First-principles data

1. HfO2 (hafnium oxide) (No. 29), interstitial hydrogen atom, M_tot = 0 μ_B at q = +1, M_tot = 1 μ_B at q = 0: HISS (remark: one charge is never the lowest (negative U); such values missed their lab check) relaxation energy in charge state +1, from the equilibrium geometry of charge state 0 1.72 eV, Huang–Rhys S of the final charge state +1 after a vertical transition at the geometry of charge state 0 39, effective phonon frequency ħΩ for charge state +1 in the +1/0 configuration coordinate diagram 40 meV, effective phonon frequency ħΩ for charge state 0 in the +1/0 configuration coordinate diagram 40 meV, FWHM at 0 K of the luminescence from hole capture by a centre of charge 0 0.71 eV
2. beta-silicon nitride, magnesium dopant on a silicon site adjacent to a vacancy on the nitrogen sublattice, on N bonded to 3 Si at 1.74 Å on average, magnetization 1 μB per cell at charge -2 and 0 μB per cell at charge -3: HISS (remark: the pair isn't bound at some charges; such values missed their lab check) relaxation energy in charge state -2, from the equilibrium geometry of charge state -3 0.87 eV, Huang–Rhys S of the final charge state -2 after a vertical transition at the geometry of charge state -3 14, effective phonon frequency ħΩ for charge state -2 in the -2/-3 configuration coordinate diagram 52 meV, relaxation energy in charge state -3, from the equilibrium geometry of charge state -2 0.87 eV, Huang–Rhys S of the final charge state -3 after a vertical transition at the geometry of charge state -2 14, effective phonon frequency ħΩ for charge state -3 in the -2/-3 configuration coordinate diagram 54 meV
3. monoclinic zirconia (No. 14), ruthenium dopant on a zirconium site, M_tot = 0 μ_B at q = -2, M_tot = 1 μ_B at q = -3: DD-r²SCAN (remark: a lower electronic state was found; one charge is never the lowest (negative U); such values missed their lab check) relaxation energy in charge state -2, from the equilibrium geometry of charge state -3 2.45 eV
4. 4H-silicon carbide, interstitial rhodium atom, M_tot = 1 μ_B at q = +2, M_tot = 2 μ_B at q = +1: HISS (remark: the spin is unsure; such values missed their lab check) relaxation energy in charge state +2, from the equilibrium geometry of charge state +1 0.51 eV, Huang–Rhys S of the final charge state +2 after a vertical transition at the geometry of charge state +1 9.0, effective phonon frequency ħΩ for charge state +2 in the +2/+1 configuration coordinate diagram 51 meV, relaxation energy in charge state +1, from the equilibrium geometry of charge state +2 0.47 eV, Huang–Rhys S of the final charge state +1 after a vertical transition at the geometry of charge state +2 8.8, effective phonon frequency ħΩ for charge state +1 in the +2/+1 configuration coordinate diagram 48 meV
5. InGaZnO4 (P2/m), interstitial H next to interstitial O, with its cations ordered, net spin 1 μB at charge +2 and 0 μB at charge +1, in a metastable form at charge +1: HSE06 (remark: the pair isn't bound at some charges; from an extrapolated curve; such values missed their lab check) relaxation energy in charge state +2, from the equilibrium geometry of charge state +1 1.24 eV
6. Si (silicon), tin on a lattice site adjacent to an interstitial hydrogen atom, total magnetic moment 0 μB for q = +1 and 1 μB for q = 0, metastable configuration at q = 0: HISS (remark: one charge is never the lowest (negative U); such values missed their lab check) relaxation energy in charge state +1, from the equilibrium geometry of charge state 0 0.10 eV, Huang–Rhys S of the final charge state +1 after a vertical transition at the geometry of charge state 0 8.0, effective phonon frequency ħΩ for charge state +1 in the +1/0 configuration coordinate diagram 12 meV, relaxation energy in charge state 0, from the equilibrium geometry of charge state +1 0.06 eV, Huang–Rhys S of the final charge state 0 after a vertical transition at the geometry of charge state +1 5.3, effective phonon frequency ħΩ for charge state 0 in the +1/0 configuration coordinate diagram 12 meV
7. AlAs4In3 (No. 215), chromium dopant on an indium site, ordered phase of the alloy: DD-RSH-CAM (remark: unreliable, as a larger cell changes the relaxation energy greatly; this method missed its lab check on levels) reorganization energy for electron capture by the q = 0 defect 0.23 eV, mean phonon energy ħω for electron capture at q = 0 24 meV
8. diamond-cubic Ge (Fd-3m), C on Ge's site next to interstitial H, net spin 1 μB at charge 0 and 0 μB at charge -1, in a metastable form at charge -1: r2SCAN (remark: such values missed their lab check) relaxation energy in charge state 0, from the equilibrium geometry of charge state -1 0.21 eV, Huang–Rhys S of the final charge state 0 after a vertical transition at the geometry of charge state -1 17, effective phonon frequency ħΩ for charge state 0 in the 0/-1 configuration coordinate diagram 13 meV, relaxation energy in charge state -1, from the equilibrium geometry of charge state 0 0.14 eV, Huang–Rhys S of the final charge state -1 after a vertical transition at the geometry of charge state 0 11, effective phonon frequency ħΩ for charge state -1 in the 0/-1 configuration coordinate diagram 12 meV
9. GaN (gallium nitride), osmium dopant on a gallium site, M_tot = 0 μ_B at q = +1, M_tot = 1 μ_B at q = 0: r2SCAN (remark: one charge would lose its carrier to a band; such values missed their lab check) relaxation energy in charge state +1, from the equilibrium geometry of charge state 0 0.65 eV, Huang–Rhys S of the final charge state +1 after a vertical transition at the geometry of charge state 0 25, effective phonon frequency ħΩ for charge state +1 in the +1/0 configuration coordinate diagram 22 meV, effective phonon frequency ħΩ for charge state 0 in the +1/0 configuration coordinate diagram 21 meV, FWHM at 0 K of the luminescence from hole capture by a centre of charge 0 0.37 eV
10. quartz (silica) (No. 154), tellurium dopant on an oxygen site, M_tot = 1 μ_B at q = +1, M_tot = 0 μ_B at q = 0: r2SCAN (remark: such values missed their lab check) relaxation energy in charge state +1, from the equilibrium geometry of charge state 0 0.89 eV, Huang–Rhys S of the final charge state +1 after a vertical transition at the geometry of charge state 0 19, effective phonon frequency ħΩ for charge state +1 in the +1/0 configuration coordinate diagram 33 meV, relaxation energy in charge state 0, from the equilibrium geometry of charge state +1 0.92 eV, Huang–Rhys S of the final charge state 0 after a vertical transition at the geometry of charge state +1 20, effective phonon frequency ħΩ for charge state 0 in the +1/0 configuration coordinate diagram 34 meV
11. AlN (aluminum nitride), silicon dopant on a nitrogen site, M_tot = 1 μ_B at q = +4, M_tot = 2 μ_B at q = +3: HSE06 (remark: it has rearranged away from the named sites; one charge is never the lowest (negative U); an unsure charge correction; such values missed their lab check) relaxation energy in charge state +4, from the equilibrium geometry of charge state +3 1.27 eV, relaxation energy in charge state +3, from the equilibrium geometry of charge state +4 1.98 eV
12. sapphire (alumina), interstitial cobalt atom, M_tot = 1 μ_B at q = 0, M_tot = 0 μ_B at q = -1: HSE06 (remark: one charge is never the lowest (negative U); a lower electronic state was found; such values missed their lab check) relaxation energy in charge state 0, from the equilibrium geometry of charge state -1 1.87 eV, relaxation energy in charge state -1, from the equilibrium geometry of charge state 0 2.17 eV
13. zinc-blende GeSi (No. 216), gallium dopant on a silicon site adjacent to a vacancy on the silicon sublattice, alloy with ordered site occupancy, spin-only moment 1 μ_B at charge state -2, 0 μ_B at charge state -3: r2SCAN (remark: the same atoms are lower as another defect; the pair isn't bound at some charges; one charge would lose its carrier to a band; such values missed their lab check) relaxation energy in charge state -2, from the equilibrium geometry of charge state -3 0.10 eV, Huang–Rhys S of the final charge state -2 after a vertical transition at the geometry of charge state -3 7.5, effective phonon frequency ħΩ for charge state -2 in the -2/-3 configuration coordinate diagram 14 meV, relaxation energy in charge state -3, from the equilibrium geometry of charge state -2 0.11 eV, Huang–Rhys S of the final charge state -3 after a vertical transition at the geometry of charge state -2 8.0, effective phonon frequency ħΩ for charge state -3 in the -2/-3 configuration coordinate diagram 14 meV
14. C (Fd-3m), vacancy of C, net spin 2 μB at charge 0 and 3 μB at charge -1, in a metastable form at charge 0: r2SCAN (remark: such values missed their lab check) relaxation energy in charge state 0, from the equilibrium geometry of charge state -1 0.11 eV, Huang–Rhys S of the final charge state 0 after a vertical transition at the geometry of charge state -1 1.4, effective phonon frequency ħΩ for charge state 0 in the 0/-1 configuration coordinate diagram 79 meV, relaxation energy in charge state -1, from the equilibrium geometry of charge state 0 0.10 eV, Huang–Rhys S of the final charge state -1 after a vertical transition at the geometry of charge state 0 1.3, effective phonon frequency ħΩ for charge state -1 in the 0/-1 configuration coordinate diagram 76 meV
15. monoclinic gallium oxide, arsenic dopant on an oxygen site, 3-coordinate O site, mean O–Ga bond length 1.91 Å, spin-only moments 0 μB (charge +1) and 1 μB (charge 0), charge +1 in a higher-lying local minimum: DD-r²SCAN (remark: a lower electronic state was found; one charge is never the lowest (negative U); such values missed their lab check) relaxation energy in charge state +1, from the equilibrium geometry of charge state 0 1.82 eV
16. bixbyite In2O3 (Ia-3), P on O's site, net spin 1 μB at charge +2 and 0 μB at charge +1: DD-r²SCAN (remark: it has rearranged away from the named sites; one charge is never the lowest (negative U); such values missed their lab check) relaxation energy in charge state +2, from the equilibrium geometry of charge state +1 0.85 eV, Huang–Rhys S of the final charge state +2 after a vertical transition at the geometry of charge state +1 26, effective phonon frequency ħΩ for charge state +2 in the +2/+1 configuration coordinate diagram 28 meV, relaxation energy in charge state +1, from the equilibrium geometry of charge state +2 0.91 eV, Huang–Rhys S of the final charge state +1 after a vertical transition at the geometry of charge state +2 26, effective phonon frequency ħΩ for charge state +1 in the +2/+1 configuration coordinate diagram 30 meV